DFT results

When Li4(BH4)(NH2)3 [I213] is calculated with a search for hops corrected in HSE06 (with a learned potential, which alone relaxed some or all structures), the Li vacancy migration barrier for 3D diffusion (HSE06) is 0.40 eV.